Simulation summary

Compound	Space group	Case	Functional	Remark	Result
BeCd3S4	I-42m	-	r2SCAN, without spin-orbit coupling, over all directions	-	electron effective mass 0.22 electron masses
AuPt2H2	I4/mmm	-	r²SCAN	-	calculated band gap 0.00 eV
LiCu7In8Te16	I-4	-	HSEsol	-	formation energy -0.44 eV per atom
VScO3	Ibca	neutral vanadium-site vacancy (v_V), V-rich	r2SCAN+U	-	formation energy 4.15 eV
MgAg2SiSe4	I-42m	neutral Se-site vacancy (VSe), Se-rich	r²SCAN	-	formation energy 2.33 eV
Al15Ge16WO48	P312	-	r²SCAN	-	bulk modulus 143 GPa
TcHf2Si2	P4/mbm	-	r²SCAN	the magnetic order is undecided	magnetic moment 0.06 μB per atom
ZnCd3Te4(331) slab	P-43m	-	r2SCAN+rVV10	-	surface energy 0.47 J/m²
pyrite-type SiN2	-	-	HSE	-	calculated band gap 6.74 eV
RbHgNO3Br2(10-12) slab	P63/mmc	atoms: as cut	r2SCAN+rVV10	-	semilocal ionisation energy 7.04 eV; semilocal electron affinity 3.68 eV
Ti6C3O2	C2/m	-	r²SCAN	-	density 4.98 g/cm³; energy above competing phases -40 meV/atom; cohesive energy 6.83 eV/atom; states at Fermi level 0.31 per eV per atom
K2Pd3Se4	Fddd	-	HSE	-	calculated band gap 1.46 eV